Simulation summary

1. ScGe₂NbO₈ (I4̄), neutral Ge-site vacancy (site 1 of 2), 24-site supercell: optB88-vdW net spin moment of the cell 4 μB, largest spin moment on one atom 0.683 μB
2. antifluorite lithium selenide, As incorporated on the Se sublattice, 1 of 16 replaced: r²SCAN net spin moment of the cell 0.999 μB, largest spin moment on one atom 0.286 μB